| Compound | Space group | Case | Theory | Remark | Result | experiment |
|---|---|---|---|---|---|---|
| Mg3Y3AgCuZn | No. 174 | neutral Mg-on-Y antisite, supercell of 27 atoms | HSE06 | - | density of states within about 0.4 eV of the Fermi level 0.632 states/eV per atom | - |
| Fr2Tl3I5 | No. 12 | (010) slab, thickness t = 10.1 Å | HSEsol | - | computed smallest direct gap 3.685 eV | - |
| InAl7As7Sb | No. 8 | P at the As position (site 1 of 7), 1 of 21 replaced | TASK | - | computed widest gap near the Fermi level 2.058 eV; computed gap between filled and empty levels 2.058 eV | - |
| RuRhAlSi | No. 216 | (110) slab, thickness t = 6.2 Å | HSE06 | doubtful: it includes the strain energy of another functional's geometry | surface energy 1.92 J/m2 | - |
| zircon (ZrSiO4) | - | Sb at the Si position, 1 of 6 replaced | DD-RSH-CAM | - | computed widest gap near the Fermi level 3.564 eV; computed gap between filled and empty levels 2.058 eV; net spin moment of the cell 1 μB; largest spin moment on one atom 0.148 μB | undoped ZrSiO4 (body-centred tetragonal, I41/amd): band gap 6.5 eV (approximate experimental value) |
| Ir2Rh3 | No. 11 | (010) slab, thickness t = 7.6 Å | PBEsol | - | density of states within about 0.2 eV of the Fermi level 1.712 states/eV per atom | - |
| rocksalt SnTe | No. 225 | Ta at the Sn position, 1 of 16 replaced | HSE06 | doubtful: the moment doesn't fit the electron count, so bands are partly filled on this k-mesh | computed gap between filled and empty levels 0.000 eV; net spin moment of the cell 2.753 μB; largest spin moment on one atom 1.936 μB | - |
| Rh5CoAl4 | No. 123 | (110) slab, thickness t = 4.2 Å | HSE06 | - | computed band gap 0.00 eV | - |